## low-density amorphous InGaZnO4 (5.53 g/cm³), Ga atom (bonded to 4 O at 1.83 to 1.90 Å) (the 4th highest in coupling of 4 such), sample 2, generated by quenching, no defect introduced
HSE06 on r2SCAN geometries results
remark: such values missed their lab check; a learned potential made the glass
quadrupole coupling C_Q of ⁷¹Ga: -18.5 MHz